{"formula": "monoclinic BiSbIn₆S₁₂", "sg": "Pm", "xc": "r²SCAN", "average electron effective mass [mₑ]": 0.48}